| formula | space group | system | method | atomic volume [Å³ per atom] |
|---|---|---|---|---|
| TiV$_{6}$Ga | #38 | - | DFT (r2SCAN) | 13.8 |
| Hf$_{4}$CuGaC$_{2}$ | #187 | - | DFT (PBEsol) | 15.5 |
| BaMgO2 | P4/nmm | - | MS2 | 15.0 |
| Hf$_{2}$GaC | #166 | -0.75% axial strain in the [11-20] direction | SevenNet-l3i5 (machine-learned potential) | 16.4 |